compound, space group, functional, shortest distance from Pb to another atom [Å]
PbGeBr4, #12, r2SCAN+rVV10, 3.012